Ba₂IrO₄ (I4/mmm, no. 139), under +2.4% shear between [100] and [001] by DFT (r2SCAN) (remark: without LO-TO splitting) → ω_max(Γ) 551 cm^-1